Ti4HgPbC2 (space group P-6m2), (11-20) surface, 7.8 Å film by PBE → density of states within about 0.2 eV of the Fermi level 0.768 states/eV per atom
CuAl2-type Zr₂Fe by WC → density of states within about 0.2 eV of the Fermi level 0.998 states/eV per atom
tetragonal EuCo₂As₂ (space group I4/mmm) by PBEsol (remark: doubtful) → density of states within about 0.2 eV of the Fermi level 0.975 states/eV per atom, spin polarisation near the Fermi level 49.44 %
tetragonal ZrGa₃ (space group I4/mmm), (100)-oriented surface, 7.8 Å film by LDA → density of states within about 0.2 eV of the Fermi level 0.629 states/eV per atom
monoclinic WMo₃SeTe₇ (space group Pm), two-dimensional crystal, 2 layers by PBE+D3(BJ) → density of states within about 0.2 eV of the Fermi level 0.307 states/eV per atom
delafossite PtCoO₂, (112̄0)-oriented surface, 7.0 Å film by PBEsol → density of states within about 0.2 eV of the Fermi level 0.530 states/eV per atom, spin polarisation near the Fermi level -28.57 %, largest spin moment on one atom 1.530 μB
orthorhombic CoFe (space group Cmmm), (010)-oriented surface, 16.0 Å film by optB86b-vdW → density of states within about 0.2 eV of the Fermi level 0.991 states/eV per atom, spin polarisation near the Fermi level -62.02 %, largest spin moment on one atom 2.766 μB
TaMoSe4 (space group Pmmn), sheet, 1 layer by optB88-vdW → density of states within about 0.2 eV of the Fermi level 0.608 states/eV per atom
IrO2 (space group P42/mnm) by LDA → density of states within about 0.2 eV of the Fermi level 0.504 states/eV per atom
hexagonal Ge₃C (space group P6₃mc), (101̄0)-oriented surface, 15.6 Å film by r2SCAN+rVV10 → density of states within about 0.2 eV of the Fermi level 0.178 states/eV per atom
1T-platinum diselenide (space group P3̄m1) by LDA (VWN) → density of states within about 0.2 eV of the Fermi level 0.259 states/eV per atom, mean Fermi velocity 4.698 10⁵ m/s
Cd, (111) film, about 13 Å thick, with Sb for the outermost Cd by PBEsol (remark: doubtful) → density of states within about 0.2 eV of the Fermi level 0.453 states/eV per atom
tetragonal PtNiAl₂ (space group I4/mmm), (100)-oriented surface, 10.4 Å film by r2SCAN → density of states within about 0.2 eV of the Fermi level 0.389 states/eV per atom
cubic Mn₂IrGe (space group F4̄3m), (110)-oriented surface, 6.2 Å film by r2SCAN → density of states within about 0.2 eV of the Fermi level 0.438 states/eV per atom, spin polarisation near the Fermi level 17.58 %, largest spin moment on one atom 3.898 μB
LiCoAs (space group P4/nmm), (001) surface, 18.2 Å film by r2SCAN → density of states within about 0.2 eV of the Fermi level 0.711 states/eV per atom
Te, (10-11) film, about 15 Å thick, with S for the outermost Te by PBE → density of states within about 0.2 eV of the Fermi level 0.460 states/eV per atom